We ran transition-state theory on rev-vdW-DF2//r2SCAN+rVV10 on the reaction O-[C3H9Si]* + ZrCp(NMe2)3 → O-Zr(C5H5)(NMe2)2* + [C3H9Si]NMe2 (ZrCp(NMe2)3 = (cyclopentadienyl)tris(dimethylamido)zirconium) at a full inhibitor layer of (dimethylamino)trimethylsilane (bound by SiMe3(NMe2) + H* → SiC3H9* + C2H7N; 2.5 per nm²) on amorphous HfO2 with 6.7 OH per nm² (1.19 nm² cell, gas at 10 Pa) (remark: not checked against measurements; a higher saddle may lie on the way; a spectator ligand has slipped on or left its metal; from a constrained structure, not a true saddle; one patch of a glass that a learned potential made; with estimated vibrations) and found that its log10 of the net rate per site in s⁻¹, ignoring competing reactions (150 °C) is -32.9, its log10 of the net rate per site in s⁻¹, ignoring competing reactions (250 °C) is -27.7 and its log10 of the net rate per site in s⁻¹, ignoring competing reactions (350 °C) is -24.1.